Computed values

Within r2SCAN+U, orthorhombic VO2F (vanadium dioxyfluoride) (No. 36) is found to have a shear modulus of 22 GPa and a tensile modulus of 48 GPa. FeRuSi2 (P21) was studied in r2SCAN, where its shear modulus equals 109 GPa and its tensile modulus equals 278 GPa. ZrP (Fm-3m) was studied in r2SCAN, where its shear modulus equals 84 GPa and its tensile modulus equals 210 GPa. FrPaO3 (Pm-3m) was studied in r2SCAN, where its shear modulus equals 72 GPa and its tensile modulus equals 185 GPa. Within r2SCAN, monoclinic SrLa2C6 (No. 4) is found to have a shear modulus of 38 GPa and a tensile modulus of 101 GPa. rhombohedral Cs2Rb6AuIn11 (No. 167) was studied in r2SCAN, where its shear modulus equals 8 GPa and its tensile modulus equals 20 GPa. Within r2SCAN, tetragonal CuGaGeSiAs4 (No. 82) is found to have a shear modulus of 48 GPa and a tensile modulus of 120 GPa. Within r2SCAN, HgBe4I10 (C2/m) is found to have a shear modulus of 4 GPa and a tensile modulus of 9 GPa. trigonal KNb2O4F2 (No. 154) was studied in r2SCAN, where its shear modulus equals 74 GPa and its tensile modulus equals 189 GPa. Within r2SCAN, Mn3Ni2Zn (P4/mmm) is found to have a shear modulus of 73 GPa and a tensile modulus of 185 GPa. tetragonal In2SiTe (No. 122) was studied in r2SCAN+rVV10, where its shear modulus equals 22 GPa and its tensile modulus equals 58 GPa. Within r2SCAN+rVV10, trigonal In3AsTe2 (No. 164) is found to have a shear modulus of 29 GPa and a tensile modulus of 75 GPa. Within r2SCAN, trigonal PbLa4Ti4O15 (No. 165) is found to have a shear modulus of 80 GPa and a tensile modulus of 207 GPa. CaCd2 (P63/mmc) was studied in r2SCAN, where its shear modulus equals 28 GPa and its tensile modulus equals 69 GPa. NaIrSe2 (P63/mmc) was studied in r2SCAN+rVV10, where its shear modulus equals 28 GPa and its tensile modulus equals 73 GPa. hexagonal Sc3NbAs4 (No. 194) was studied in PBEsol, where its shear modulus equals 64 GPa and its tensile modulus equals 160 GPa. K3NaBaW3O12 (Ia-3) was studied in r2SCAN, where its shear modulus equals 12 GPa and its tensile modulus equals 33 GPa. Within r2SCAN+rVV10, Li2Sr5Ca10Si4S18 (R-3m) is found to have a shear modulus of 38 GPa and a tensile modulus of 94 GPa. Within r2SCAN, rhombohedral ZrNBr (zirconium nitride bromide) (No. 166) is found to have a shear modulus of 18 GPa and a tensile modulus of 48 GPa. NbSiTe (P4/nmm) was studied in r2SCAN+rVV10, where its shear modulus equals 36 GPa and its tensile modulus equals 90 GPa. Within r2SCAN, C1b MnNiSb is found to have a shear modulus of 57 GPa and a tensile modulus of 145 GPa. Within r2SCAN+rVV10, monoclinic PtTe4 (No. 12) is found to have a shear modulus of 16 GPa and a tensile modulus of 44 GPa. Within r2SCAN, trigonal Mg2ZnO3 (No. 164) is found to have a shear modulus of 104 GPa and a tensile modulus of 261 GPa. Within r2SCAN, rhombohedral Na4Tl4Al6Si6O24BrF (No. 146) is found to have a shear modulus of 29 GPa and a tensile modulus of 74 GPa.